First-principles data

With HSEsol, we obtain for a 2D sheet of SnTiHf2S8 (uniaxially strained in-plane by +1%, normal to a shortest lattice vector) (remark: doubtful: the step to a band edge, which was taken from another method's bands, may not hold here) an ionization potential of 7.0 eV.

With r²SCAN, we obtain for hexagonal close-packed iridium ((0001)-plane biaxial strain: +2%, cell clamped out of plane) (remark: doubtful) a mean magnitude of the group velocity on the Fermi surface of 4.901 10⁵ m/s.

With HSE06, we obtain for a 2D sheet of Pb2SSe a computed minimum direct energy gap of 1.814 eV.

With PBE, we obtain for Al2PtIr in P4/mmm, tetragonal ((001)-plane biaxial strain: +3%, cell clamped out of plane) a mean NN distance of 2.688 Å, a minimum first-shell coordination distance d_min of Al of 2.665 Å and a maximum distance from Al to its first-shell neighbors of 2.985 Å.

With PBEsol, we obtain for MoCo2 in Fd-3m (-2.4% biaxial strain in the (001) plane) (remark: doubtful) a strain energy of 21.28 meV atom⁻¹.

Calculations on ZrSi3C3Sn in P3m1 with PBEsol yield a formation energy from the elements of 0.3 eV atom⁻¹.

With PBEsol, we obtain for Mn2FePtNi12 in Pmmm (+2% biaxial strain in the (010) plane) a V/N of 11 A^3/atom.

Calculations on Zr6CN3 in R3, rhombohedral with LDA yield a formation energy from the elements of -1.6 eV atom⁻¹.

With PBE, we obtain for a 2D sheet of WTaTe4 an electronic DOS in a window of about ±0.2 eV centered on the Fermi energy of 0.666 states/eV per atom.

Calculations on TlI-type tin(II) sulfide (-1.2% uniaxial strain parallel to [001]) with LDA yield a strain energy of 0.761 meV atom⁻¹ and an applied uniaxial stress (σ > 0 for tension) of -0.855 GPa.

As measured, Fe0.5Ni0.5 (alloy, Fm-3m) has an ordered moment of 2.54 μB (single crystal, for Fe, 300 K, disordered, neutron scattering). Calculations on FeNi in P-6m2, hexagonal with LDA yield an electronic DOS in a window of about ±0.2 eV centered on the Fermi energy of 1.031 states/eV per atom, a mean magnitude of the group velocity on the Fermi surface of 3.026 10⁵ m/s, a DOS spin polarization near EF of -32.87 % and a largest on-site spin moment of 2.258 μB.

Calculations on Sr2InMnO5F in Pmmm with PBEsol (remark: not the ground state) yield a V/N of 13 A^3/atom.